- tetragonal TiCo₂Mo (P4/mmm), at 10 GPa: LDA density of states within about 0.2 eV of the Fermi energy 1.141 states/eV per atom, mean Fermi speed 3.523 10⁵ m/s
- tetragonal Sn₂Ca₂SeS₃ (I4/mmm): GGA-PBEsol volume 23.9 A^3/atom